First-principles data

formula	symmetry	case	functional	E_vac − EF [eV]
Ta₂BSe₂	-	two-dimensional crystal	rVV10	5.23
Al₂Cu₅Si	#139	(100) surface, thickness t = 3.8 Å	HSE06	4.39
Ca2MgIn6	-	(10-10) film, about 11 Å thick (on the ordered crystal's own axes), with Al for the outermost In	LDA	3.66
Ga₄Rh₅Mo	#123	(110) surface, thickness t = 8.1 Å	HSE06	4.62